- 4H-silicon carbide (No. 186), N interstitial defect neighboring an O interstitial defect (N_i–O_i), 4H polytype, charge +1, Cs symmetry, local vibrational mode: the 3rd highest of 5 found about its light atoms, shared by the defect's N and O: PBEsol at r2SCAN's lattice harmonic wavenumber 1014 cm-1
- clean RuAl(110), C atom (bonded to H and 2 C, and to Ru of the surface; one of 4 alike) of intact adsorbed HfCp(NMe2)3, adsorbed at a surface density of 1.00 × 10¹⁴ per cm²: r2SCAN ΔSCF on r2SCAN+rVV10 geometries (remark: not checked against measurements; partly dissociated, with a bond stretched by over 18%; at best metastable, as a reacted form is lower) core-level C 1s binding-energy shift (relative to C bonded to H, 2 C and Hf in gaseous HfCp(NMe2)3, after adding the adsorbate-free surface's work function) -1.37 eV, initial-state part of the C 1s shift (relative to C bonded to H, 2 C and Hf in gaseous HfCp(NMe2)3, after adding the adsorbate-free surface's work function) 1.19 eV, final-state (screening) part of the C 1s shift (relative to C bonded to H, 2 C and Hf in gaseous HfCp(NMe2)3, after adding the adsorbate-free surface's work function) -2.56 eV
- gaseous WCp⁻, triplet, anion of: (cyclopentadienyl)tungsten: B2GP-PLYP-D3(BJ)//ωB97X-D3(BJ) (remark: a ground state's spin is unsure; spin-contaminated) electronic energy of the quintet relative to the triplet 0.21 eV, electronic energy of the septet relative to the triplet 0.23 eV
- polar Pca2₁ orthorhombic Hf0.5Zr0.5O2, (001) film, biaxial strain ε = +2%, one quasi-random cation arrangement in a Hf16Zr16O64 cell: r2SCAN+rVV10 density 8.042 g/cm³, effective polar phonon frequency 287 cm-1
- reaction Ru(chd)* → Ru(cyclo[CH2CHCHCHCHCH])* + H* on Ru(0001), chd: 1,3-cyclohexadiene: harmonic transition-state theory on optB88-vdW//rev-vdW-DF2 (remark: the same calculation in rev-vdW-DF2 missed its lab check on barriers; the barrier may be too low, as DFT didn't follow the whole path) log10 of the forward rate constant in s⁻¹ (200 °C) 7.8, log10 of the forward rate constant in s⁻¹ (300 °C) 8.8, log10 of the forward rate constant in s⁻¹ (400 °C) 9.5, log10 of the backward rate constant in s⁻¹ (300 °C, per site at unit coverages) 5.6
- Cl substituting for Ti at the (011) twin boundary in C54 TiSi2, 0.88 solute atoms per nm², with a the shortest axis and c the longest: DFT-r2SCAN shortest Cl-Si distance 2.32 Å, shortest Cl-Ti distance 2.50 Å, Bader charge of the Cl solute -0.78 e, expansion normal to the boundary, relative to the clean one 0.05 Å
- the aqueous oxidation of the Si-H bond of SiH(SiH3)2-H (a cluster model of silicon) by H2O2, 3 further explicit waters, etchant at 1 mol/L, multistep oxidation: r2SCAN-D4/SMD//B3LYP-D4 (remark: this method missed its lab check) Gibbs energy of the reactant complex relative to the separated reactants (25 °C) 30.2 kJ/mol, Gibbs energy of the intermediate relative to the separated reactants (adduct, 25 °C) 93.9 kJ/mol, Gibbs energy of the second transition state relative to the separated reactants (H-O forms, Si-H breaks and O-O breaks, 25 °C) 103.1 kJ/mol, Gibbs energy of the product complex relative to the separated reactants (25 °C) -384.2 kJ/mol
- gaseous Ir(CO)(PF3), name: carbonyl(trifluorophosphine)iridium: ωB97X-D3(BJ) Hirshfeld charge on the Ir atom -0.14 e, Hirshfeld charge on the carbonyl ligand 0.04 e, Hirshfeld charge on the trifluorophosphine ligand 0.10 e, Hirshfeld spin population on the Ir atom 1.01, Hirshfeld spin population on the carbonyl ligand -0.01, Hirshfeld spin population on the trifluorophosphine ligand 0.00